Computed values

When cubic rubidium orthovanadate [No. 215] is calculated with PET-OMat-S (machine-learned potential), the lowest optical phonon at the zone centre (negative if imaginary) is 44.78 cm⁻¹. When BiSbSe2Te [P21/m] is calculated with HSE06+D3(BJ), the lowest optical phonon at the zone centre (negative if imaginary) is 42.16 cm⁻¹. When orthorhombic Ca2 Ga4 Sr1 [No. 71] is calculated with PBEsol, the lowest optical phonon at the zone centre (negative if imaginary) is 65.37 cm⁻¹. We ran PBEsol on Rb2SeBr4 [I4/mmm] and found that its lowest optical phonon at the zone centre (negative if imaginary) is 25.92 cm⁻¹. We ran HSE06 on BaMg4Ga2Si [P4/mmm] and found that its lowest optical phonon at the zone centre (negative if imaginary) is 90.80 cm⁻¹. When cubic Al1 Cl6 Cs2 Li1 [No. 225] is calculated with PET-OMAD-S+D3(BJ) (machine-learned potential), the lowest optical phonon at the zone centre (negative if imaginary) is 64.43 cm⁻¹. We ran SevenNet-l3i5 (machine-learned potential) on LaYFe2Ge2Si4 [Amm2] (on the lattice of LaYRu2Ge2Si4) and found that its lowest optical phonon at the zone centre (negative if imaginary) is 64.47 cm⁻¹. We ran HSE06 on tetragonal Lu1 Sc1 Se2 [No. 123] and found that its lowest optical phonon at the zone centre (negative if imaginary) is 32.27 cm⁻¹. We ran r2SCAN on VWRhPt [Pmmm] (+1.5% shear strain between [100] and [001]) and found that its lowest optical phonon at the zone centre (negative if imaginary) is 106.0 cm⁻¹. We ran PBEsol on monoclinic ordered Cd0.5Zn0.5S0.75Se0.25 [No. 6] and found that its lowest optical phonon at the zone centre (negative if imaginary) is 44.53 cm⁻¹. When tetragonal Mn1 O4 Sr2 [No. 139] is calculated with PBEsol (remark: not the ground state), the lowest optical phonon at the zone centre (negative if imaginary) is 128.3 cm⁻¹. When tetragonal ordered Cs0.5Na0.5MgAs [No. 99] is calculated with LDA, the lowest optical phonon at the zone centre (negative if imaginary) is 64.35 cm⁻¹. We ran PBEsol on rhombohedral Ga3 O7 V1 [No. 160] ((11-20) plane strained biaxially by +1%) and found that its lowest optical phonon at the zone centre (negative if imaginary) is 38.55 cm⁻¹, its mean electronic relative permittivity is 4.226 and its long-wavelength refractive index (mean over directions) is 2.056. We ran HSE06 on orthorhombic Al1 V2 [No. 63] (+3% biaxial (010) strain at constant perpendicular cell length) and found that its lowest optical phonon at the zone centre (negative if imaginary) is -155.4 cm⁻¹. We ran SevenNet-0 (machine-learned potential) on monoclinic Cl2 F4 Hf1 Rb2 [No. 12] and found that its lowest optical phonon at the zone centre (negative if imaginary) is 38.68 cm⁻¹. When trigonal ordered W0.5Mo0.5S0.25Se1.75 [No. 156] is calculated with r2SCAN+rVV10, the lowest optical phonon at the zone centre (negative if imaginary) is 15.18 cm⁻¹. We ran PET-OMat-S (machine-learned potential) on cubic Au1 Mg1 Zn1 Zr1 [No. 216] (fixed MgZrAuAg cell) and found that its lowest optical phonon at the zone centre (negative if imaginary) is 89.77 cm⁻¹. We ran LDA on ScAs3Te6 [R3m] and found that its lowest optical phonon at the zone centre (negative if imaginary) is 21.46 cm⁻¹. When cubic Ir2 Si1 [No. 225] is calculated with LDA, the lowest optical phonon at the zone centre (negative if imaginary) is 162.6 cm⁻¹. When rhombohedral ordered In0.5Al0.5As0.75Sb0.25 [No. 160] (under uniaxial strain of +3% in the [1-100] direction) is calculated with PET-OMat-S (machine-learned potential), the lowest optical phonon at the zone centre (negative if imaginary) is 21.04 cm⁻¹. When Pt2S3Te [P3m1] (+3% biaxial strain in the (0001) plane) is calculated with r2SCAN+D3(BJ), the lowest optical phonon at the zone centre (negative if imaginary) is 39.77 cm⁻¹. When hexagonal Cu2 Mo1 [No. 191] is calculated with PBEsol, the lowest optical phonon at the zone centre (negative if imaginary) is 82.02 cm⁻¹, the resistivity from phonons at 300 K (in the basal plane) is 25.80 μΩ cm, the resistivity from phonons at 300 K (along c) is 19.90 μΩ cm, the electron-phonon coupling constant λ is 0.559 and the electrons' mean free path at 300 K is 4.273 nm. When famatinite (Cu3SbS4) ((100) plane strained biaxially by +0.8%) is calculated with r2SCAN, the lowest optical phonon at the zone centre (negative if imaginary) is 73.39 cm⁻¹. When rhombohedral Sb2 Sn1 Te4 [No. 166] ((0001) plane strained biaxially by +1.2%) is calculated with LDA, the lowest optical phonon at the zone centre (negative if imaginary) is 38.73 cm⁻¹. We ran PET-MAD-S 1.6 (machine-learned potential) on rhombohedral ordered Mg0.2Cd0.2Hg0.6S [No. 160] and found that its lowest optical phonon at the zone centre (negative if imaginary) is 18.65 cm⁻¹. When cubic Bi3 In4 P1 [No. 215] (fixed In4AsBi3 cell) is calculated with r2SCAN, the lowest optical phonon at the zone centre (negative if imaginary) is 31.75 cm⁻¹. When monoclinic Hf1 S1 Se1 [No. 12] is calculated with optPBE-vdW, the lowest optical phonon at the zone centre (negative if imaginary) is 51.12 cm⁻¹. We ran PET-OMAD-S (machine-learned potential) on rhombohedral Al1 Na1 S2 [No. 166] and found that its lowest optical phonon at the zone centre (negative if imaginary) is 143.5 cm⁻¹, its mean lattice thermal conductivity at 300 K is 5.875 W/(m K), its lattice thermal conductivity across the c axis at 300 K is 7.342 W/(m K), its lattice thermal conductivity along the c axis at 300 K is 2.942 W/(m K) and its mean lattice thermal conductivity at 300 K with a single isotope of each element is 5.900 W/(m K). When monoclinic Ca2 Cl3 O2 [No. 12] (under uniaxial strain of -1% in the [100] direction) is calculated with HSE06, the lowest optical phonon at the zone centre (negative if imaginary) is 84.37 cm⁻¹. We ran LDA on tetragonal Bi1 In4 Sb3 [No. 107] (remark: doubtful: it relaxed to a cell whose proportions differ from the given one's by over 8%) and found that its lowest optical phonon at the zone centre (negative if imaginary) is 31.81 cm⁻¹. When tetragonal Al3 Fe4 [No. 139] (uniaxial [001] strain of +4.5%, laterally clamped) is calculated with PBEsol, the lowest optical phonon at the zone centre (negative if imaginary) is 112.5 cm⁻¹. We ran PET-OMAD-S (machine-learned potential) on monoclinic O4 Sc1 Y1 [No. 8] (under an applied pressure of 6 GPa) and found that its lowest optical phonon at the zone centre (negative if imaginary) is 167.3 cm⁻¹.